DFT results

We ran DD-PBE0 on HSE06 geometries on a Ge_Al-Cl_O pair in α-Al2O3 in R-3c (charge -1, spin 1/2, about C1 symmetry, nucleus: Cl with 3 Al at 2.12 to 2.22 Å and 1 Ge at 2.65 Å, part of the defect, 2.65 Å from the atom with the most spin) (remark: the sign means little, as η is near 1) and found that its ³⁵Cl quadrupole coupling constant is 16.9 MHz.